Computed values

* H6 Ru1 Sr2 [Fm-3m]: DFT-r2SCAN weight fraction released as H₂ in the first step 2.14 %
* K2LiAlH6 [Fm-3m]: DFT-r2SCAN weight fraction released as H₂ in the first step 3.13 %
* Sc4MgH6 [I4/mmm]: DFT-r2SCAN weight fraction released as H₂ in the first step 1.92 %